Calculated properties

With MS2, we obtain for Ti2WAl (Fm-3m, No. 225) an electronic DOS in a window of about ±0.2 eV centered on the Fermi energy of 0.670 states/eV per atom and a mean magnitude of the group velocity on the Fermi surface of 3.268 10⁵ m/s.
Calculations on Ir2Ga3 (P-3m1, No. 164) with PET-OMat-S (machine-learned potential) yield an incompressibility of 159 GPa.
Calculations on K2ZrTaO6 (Fm-3m, No. 225) with GGA-PBEsol yield an electronic DOS in a window of about ±0.2 eV centered on the Fermi energy of 0.515 states/eV per atom, a Voigt–Reuss–Hill shear modulus of 93.97 GPa, a Young's modulus (Voigt–Reuss–Hill average) of 237.3 GPa, an elastic stiffness constant C11 of 368.0 GPa, an elastic stiffness constant C12 of 66.00 GPa and an elastic stiffness constant C44 of 67.74 GPa.
Calculations on ScBi2O4Br (P4/mmm, No. 123) with HSE06 yield a theoretical bandgap energy of 2.58 eV.
With LDA, we obtain for half-Heusler HfCoBi a mean atomic volume of 18.4 A^3/atom.
With GGA-PBEsol, we obtain for SrBaNBr (R-3m, No. 166) a theoretical bandgap energy of 1.38 eV.
With PET-OMat-S+D3(BJ) (machine-learned potential), we obtain for Te4Sb3AsSe2 (Cm, No. 8) a Voigt–Reuss–Hill shear modulus of 17.74 GPa, a Young's modulus (Voigt–Reuss–Hill average) of 45.13 GPa and a VRH Poisson's ratio of 0.272.
Calculations on Ag5In (P-6m2, No. 187) with HSE06 yield an electronic DOS in a window of about ±0.2 eV centered on the Fermi energy of 0.245 states/eV per atom.